Simulation summary

Q: What does r²SCAN give for Ti₇Se [Fm3̄m, No. 225]?
A: The density is 5.19 g/cm^3, the E_hull (compound itself excluded from the hull) is 217 meV atom⁻¹, the E_coh per atom is 4.55 eV/atom and the density of states at the Fermi energy is 1.28 per eV per atom.

Task: estimate the r²SCAN result for half-Heusler YPdSb [F-43m].
Answer: density 7.41 g/cm^3, E_hull (compound itself excluded from the hull) -141 meV atom⁻¹ and E_coh per atom 4.83 eV/atom

Q: What does r²SCAN give for MgKAs [P4/nmm, No. 129]?
A: The atomic volume is 27 Å^3/atom.

Task: estimate the PBEsol result for Hf₂ScN₂ [Immm, No. 71].
Answer: E_f -1.6 eV/atom